Compound  Symmetry  Case  Theory  Remark  Result
gaseous AlHBr2  -  10 Pa in N2 carrier gas at 100 Pa  unimolecular rate theory on r2SCAN-D4//PBE0-D3(BJ)  the same calculation in ωB97M-V missed its lab check on main-group rates  log10 of the total first-order rate constant for one-step unimolecular decomposition, in s⁻¹, at 100 °C -22.7; log10 of the total first-order rate constant for one-step unimolecular decomposition, in s⁻¹, at 200 °C -15.5; log10 of the total first-order rate constant for one-step unimolecular decomposition, in s⁻¹, at 300 °C -10.9; log10 of the total first-order rate constant for one-step unimolecular decomposition, in s⁻¹, at 400 °C -7.7; temperature at which the total single-step unimolecular decomposition rate constant reaches 0.01 s⁻¹ 715 °C
As on Se's site in free-standing monolayer 2H-MoSe2  -  -  HSE06  depends on the cell's size; such values missed their lab check  ε(1+/0) − E_v -0.19 eV; E_c − ε(1+/0) 2.16 eV; CTL (+1/0) w.r.t. vacuum -5.91 eV
gas-phase reaction SrMe2 → SrMe + Me  -  -  a collision-limit estimate on ωB97M(2)//PBE0-D3(BJ)  not checked against measurements  log10 of an upper bound on the high-pressure rate constant in s⁻¹ at 200 °C -4.5; log10 of an upper bound on the high-pressure rate constant in s⁻¹ at 300 °C -0.8; log10 of an upper bound on the high-pressure rate constant in s⁻¹ at 400 °C 1.7
the reaction RhCl2* + H* → RhCl* + HCl* on Si-terminated MnP-type RhSi(011) (axes b < a < c)  -  -  harmonic transition-state theory on rev-vdW-DF2  this method missed its lab check on barriers; no saddle was found on the path  log10 of the forward rate constant in site⁻¹ s⁻¹ at 200 °C and unit coverages 5.2; log10 of the forward rate constant in site⁻¹ s⁻¹ at 300 °C and unit coverages 6.9; log10 of the forward rate constant in site⁻¹ s⁻¹ at 400 °C and unit coverages 8.1; log10(k_rev/s⁻¹) at 300 °C, per site at unit coverages 13.1
wurtzite GaN  P63mc  Fe on Ga's site next to a vacancy of Ga, charge -3, spin 5/2, about C1 symmetry, nucleus: Ga with 4 N at 1.93 to 1.96 Å, 3.18 Å from the atom with the most spin  r2SCAN on HSE06 geometries  the isotropic part lacks core polarization; in a test radical the isotropic part was over 25% off the all-electron value  gallium-69 contact hyperfine constant 7.09 MHz; axial hyperfine coupling constant b of ⁶⁹Ga (with A∥ = a + 2b) 0.91 MHz
layered hexagonal (held flat) AlN with Lu on 33.3% of the cation sites  -  clamped to the wurtzite phase's (0001) plane at +3% biaxial strain, one quasi-random Al32Lu16N48 cell  r2SCAN+rVV10  -  Al effective coordination number 3.9; average length of bonds to Al 1.930 Å; Lu effective coordination number 4.6; average length of bonds to Lu 2.170 Å; N effective coordination number 3.8; average length of bonds to N 1.986 Å
water attack on cluster-modeled GaP (Ga(OH)2(H2O)-PH2) with Ga-P bond rupture in aqueous solution  -  1 further explicit water, in pure water, hydrolysis  LC-ωPBE-D3(BJ)/SMD//B3LYP-D4  this method missed its lab check; includes the metal's uptake of water; the metal may hold too few waters  reactant-complex free energy at 25 °C, referenced to the free reactants 2.1 kJ mol⁻¹; Gibbs energy of the first transition state relative to the separated reactants (3 H transfers, 25 °C) 60.7 kJ/mol; Gibbs energy of the reaction intermediate referenced to the infinitely separated reactants (bond still intact, nothing newly coordinated to the metal except water, 25 °C) 9.6 kJ mol⁻¹; Gibbs energy of the second transition state relative to the separated reactants (Ga-O forms and Ga-P breaks, 25 °C) 50.2 kJ/mol; relative Gibbs energy of the post-reaction complex (25 °C, separated reactants as zero) 3.9 kJ mol⁻¹
gaseous GaHMe2  -  name: hydridodimethylgallium  CCSD(T)//ωB97X-D3(BJ)  not checked against measurements  AIE 9.00 eV
gas-phase reaction CH3CHCHCCH → CH3CCCCH + H2  -  -  r2SCAN-D4//PBE0-D3(BJ)  not checked against measurements  enthalpy of reaction at 298 K 159.8 kJ mol⁻¹
aqueous NH2OH + W(O)2(OH)(OW(O)2(OH)) reaction that gives W(O)2(OH)(ONH2) + W(O)2(OH)2  -  1 M undissociated species in pure water, implicit solvent only  r2SCAN-D4/SMD//B3LYP-D4  checked against only a few measurements  free energy of reaction ΔG_r (T = 25 °C) -26.1 kJ mol⁻¹
NH2/NH3-terminated AlN(0001), with NH2 on 3/4 and NH3 on 1/4 of the topmost Al atoms  -  reaction N-H* + HfCp2Me2 → N-Hf(C5H5)Me2* + CpH (HfCp2Me2 = bis(cyclopentadienyl)dimethylhafnium), simulation cell cross-section 1.00 nm²  optB88-vdW//r2SCAN+rVV10  not checked against measurements; other bonds change too; the polar slab has an unscreened field  ΔE_rxn (separated reactants → adsorbed products) -0.42 eV; reaction energy from the separated reactants to the separated products 0.14 eV; gaseous product desorption energy 0.56 eV
reduced-density amorphous InGaZnO4 (ρ = 4.75 g cm⁻³)  -  Ga atom (bonded to 4 O at 1.81 to 1.93 Å), sample 4, generated by quenching, no defect introduced  r2SCAN with semicore states  such values missed their lab check; a learned potential made the glass  ⁷¹Ga quadrupolar coupling constant C_Q 29.0 MHz
Ga in place of one Nb atom 3.3 Å below the Si-terminated NbSi2(10-12) surface  -  -  rev-vdW-DF2  this method missed its lab check on pure metals  ΔE_sub (Ga from GaH3(g) − 3/2 H2(g), Nb to Nb(s)) 1.89 eV; energy change on moving the impurity to this site from an equivalent site 4.1 Å below the surface -0.46 eV
HfO2  -  recoiling O atom, monoclinic baddeleyite structure, axes a < b < c, β = 99°, bonded to 4 Hf, 192-atom cell at 0 K, kicked about 3° off the line of one of its bonds, towards that neighbour, 3° from pointing at a bonded neighbour, 53° from the c axis, on a line that passes 0.1 Å from the Hf atom 2.1 Å ahead  r2SCAN molecular dynamics  this method missed its lab check in oxides; the pseudopotentials are a few % off in the closest collision; from the kinematics of one head-on collision with a free atom  threshold Xe ion energy for any lasting displacement damage 88.3 eV; knock-on threshold E_th (incident electron energy, any stable defect) 207 keV
fcc Cu  -  silicon substitutional  RPBE  the same calculation in PBEsol missed its lab check  isotropic elastic dipole (positive for lattice expansion) 0.2 eV
gas-phase ion-pair formation e⁻ + Mo(C4H6) → Mo⁻ + 1,3-C4H6⁺ + e⁻  -  ligand: butadiene  CCSD(T)//ωB97X-D3(BJ)  not checked against measurements; some of this molecule's thresholds have a large triples correction; a ground state's spin is unsure  thermochemical threshold at 0 K 9.49 eV
Ta-doped Mo(100) (one substitutional dopant, site 3.0 Å below the surface)  -  -  rev-vdW-DF2  this method missed its lab check on pure metals  substitution energy of Ta for Mo relative to bulk Ta and bulk Mo -0.52 eV; energy change on moving the impurity to this site from an equivalent site 4.6 Å below the surface -0.20 eV
gaseous Zr(NH2)3⁻  -  singlet, anion of: triamidozirconium  r2SCAN-D4//ωB97X-D3(BJ)  -  electronic energy difference (triplet minus singlet) 0.36 eV
Al/Ni-terminated NiAl(110) with one Ni atom 0.2 Å below the surface replaced by Ag  -  -  r2SCAN+rVV10 on rescaled rev-vdW-DF2 geometries  the same calculation in rev-vdW-DF2 missed its lab check on pure metals  Ag-on-Ni substitutional formation energy E_form with chemical potentials from the elemental solids (Ni ferromagnetic) 0.56 eV; energy change on moving the impurity to this site from an equivalent site 4.2 Å below the surface -1.31 eV
non-crystalline In–Ga–Zn oxide with [In]:[Ga]:[Zn] = 2:2:1  -  Ga atom (bonded to 5 O; 2.84 Å from the defect) at interstitial H (charge -1; as a hydroxyl; nearest metals Zn at 2.3 Å, Zn at 2.4 Å, Ga at 2.7 Å, Zn at 2.7 Å and Ga at 2.7 Å)  r²SCAN  such values missed their lab check; a learned potential made the glass; the structure isn't a minimum in HSE06; metals trap two of the electrons, and in HSE06 such forms are almost never as stable as charge +1  ⁷¹Ga quadrupolar coupling constant C_Q 11.1 MHz; electric field gradient asymmetry parameter 0.79
elementary step CH3N(CH)CHCN(CH3)CH3* + O* → CH3N(CH)CHCN(CH2)CH3* + OH* on Co(0001)  -  -  r2SCAN+rVV10//rev-vdW-DF2  the same calculation in rev-vdW-DF2 missed its lab check; its magnetic state may differ from rev-vdW-DF2's  reaction barrier referenced to the separately adsorbed reactants 1.19 eV
unsupported 8-cation-layer slab model of the (110) surface of cubic fluorite CeO2 (Fm-3m)  -  HF adsorbed on both faces, 4 per 42 Å² on each  r2SCAN+rVV10  not checked against measurements  mean interplanar spacing of cation planes 1 and 2 over both film surfaces, indexed from each surface inwards 1.957 Å; mean interplanar spacing of cation planes 2 and 3 over both film surfaces, indexed from each surface inwards 1.895 Å; mean interplanar spacing of cation planes 3 and 4 over both film surfaces, indexed from each surface inwards 1.932 Å; mean interplanar spacing of cation planes 4 and 5 over both film surfaces, indexed from each surface inwards 1.909 Å
bare Si(100), with buckled dimers (p(2×2))  -  surface Si atom (bonded to 3 Si, and to Si of the adsorbate; 0.2 Å below the adsorbate-free surface's top heavy atom) beside reacted SiMe3(NHSiMe3) (split into C3H9Si (on Si) and C3H10NSi (on Si)), coverage 0.85 per nm²  HSE06 ΔSCF on r2SCAN+rVV10 geometries  its lab check passed, but had no case like this; other products may be lower  binding energy E_b of the silicon 2p3/2 level with respect to the vacuum level of the surface without adsorbates (calibrated to one measured line) 104.20 eV; Si 2p3/2 core-level shift with respect to the substrate line -0.09 eV
Si substituting for Cu at the metastable form of the coincidence interface of Al-terminated θ-CuAl2(001) with Ta-terminated WC-type TaN(0001)  -  solute coverage 1 atom per 1.08 nm², 3:15 coincidence cell, 15° rotation, TaN strained 0.1% and -3.7%  RPBE  the same calculation in r2SCAN missed its lab check; an idealized interface, with no sites tried inside the TaN; the clean interface may be only metastable; the fracture surfaces are metastable; a lower, rearranged form isn't counted; the conductor would break within itself first  Rice-Wang change in work of separation per solute atom, solute on the CuAl2 fracture surface (negative if embrittling) 0.26 eV
an O vacancy in amorphous Ga2O3  -  180-atom sample no. 2, Fermi level at the conduction band minimum, against ½O2  r²SCAN  a learned potential made the glass; not checked against measurements  formation plus migration energy for long-range diffusion, from the lowest-energy site, charge state +2 4.81 eV
the gas-phase abstraction Ru(Me-amd)2(CO)2 + H → Ru(CH3NC(CH2)NCH3)(Me-amd)(CO)2 + H2  -  Me-amd: N,N'-dimethylacetamidinate  transition-state theory with Eckart tunneling on r2SCAN-D4//ωB97X-D3(BJ)  not checked against measurements  log₁₀ of the rate coefficient in cm³ molecule⁻¹ s⁻¹ at 100 °C in the high-pressure limit -11.4; log₁₀ of the rate coefficient in cm³ molecule⁻¹ s⁻¹ at 200 °C in the high-pressure limit -11.3; log₁₀ of the rate coefficient in cm³ molecule⁻¹ s⁻¹ at 300 °C in the high-pressure limit -11.2; log₁₀ of the rate coefficient in cm³ molecule⁻¹ s⁻¹ at 400 °C in the high-pressure limit -11.1
OsAl  Pm-3m  C trapped at a vacancy of Os, C next to 2 Al and 3 Os  r²SCAN  -  minimum C-Al distance 1.92 Å; minimum C-Os distance 1.97 Å; separation between C and the nearest non-vacant Al site of the ideal lattice 1.50 Å; d(C–nearest vacant Os site) 2.2 Å
hydroxylated α-Al2O3(0001) (15.3 bridging OH/nm²)  -  band of the O-H stretch of hydrogen-bonded OH bonded to two Al and Hf (2 modes per cell) at the reacting site after the step O-H* + HfI4 → O-HfI3* + HI, supercell cross-section 1.4 nm²  r2SCAN+rVV10  such values missed their lab check in r2SCAN+rVV10; the product may have lower forms; rough for a hydrogen-bonded group  anharmonic frequency (Morse estimate) 3141 cm-1
polar orthorhombic (Pca21) HfO2 with Ti on 6.25% of the cation sites  -  stress-free, one quasi-random Hf30Ti2O64 cell, uniform polarization reversal with the polar and spacer layers swapping roles  r²SCAN  the same calculation in r2SCAN+rVV10 missed its lab check; real films switch at far lower fields  intrinsic switching field from the maximum slope of the energy path, forward 17.2 MV/cm; E_c,int from the path's maximum slope, backward direction 17.0 MV/cm
180° domain wall on (100) in tetragonal PbTiO3 containing an O vacancy  -  under SrTiO3 epitaxial constraint on a and b, charge state +2, defect at (0.5, 0, 0.5) in paraelectric-cell coordinates, wall area per defect 65 Å², wall advancing as a flat plane  HSE06 on r2SCAN+rVV10 geometries  not checked against measurements; uncorrected for its images' field, which can attract the wall; may not be converged with the cell's length  E_a for the wall step through the defect, easier direction 0.547 eV; domain-wall step barrier through the defect, harder direction 0.548 eV; overall energy barrier for the domain wall to pass the defect, easier direction 0.639 eV; overall migration barrier of the domain wall past the defect in the harder direction 0.642 eV
amorphous ternary oxide containing gallium and zinc in a mole ratio of 1 to 2  -  Zn atom (neighbours O at 1.96, 1.96, 2.06 and 2.07 Å; nearest metal Zn at 2.88 Å; 4.1 Å from the defect) at an O vacancy (charge +1; the missing O was bonded to 1 Ga and 3 Zn; nearest metals Ga at 1.9 Å, Zn at 2.2 Å, Zn at 2.3 Å, Zn at 2.5 Å and Zn at 3.5 Å)  r²SCAN  not checked against measurements; a learned potential made the glass; it may ionize in a larger cell; the isotropic part lacks core polarization; this form is never the stable one in HSE06  Fermi contact term a_iso for ⁶⁷Zn 15.2 MHz; principal ⁶⁷Zn HFCC (smallest in magnitude) 14.7 MHz; intermediate-magnitude principal component of the zinc-67 hyperfine interaction 14.9 MHz; ⁶⁷Zn hyperfine tensor eigenvalue of greatest magnitude 16.0 MHz
polar orthorhombic (Pca21) ZrO2 with Si on 6.25% of the cation sites  -  Zr30Si2O64 SQS (one configuration), (001) film strained biaxially by -1%, collective polarization reversal with role reversal of polar and spacer layers  LDA  not checked against measurements  energy barrier for polarization reversal 9.8 meV per formula unit; relative energy of the reversed state (initial state = 0, dopants not redistributed) 0.0 meV per formula unit; spontaneous polarization P_s (half the switched charge along c) 46.3 μC/cm2